LaYLiAl [P4mm, No. 99] by DFT-PBEsol -> formation energy -0.2 eV/atom
CuMnPO5 [P-1, No. 2] by DFT-r2SCAN -> formation energy -1.9 eV/atom
Ti5Al3C [P6_3/mcm, No. 193] by DFT-r2SCAN -> formation energy -0.5 eV/atom
Hg2SnS2Te [I4/mmm, No. 139] by DFT-PBEsol -> formation energy -0.1 eV/atom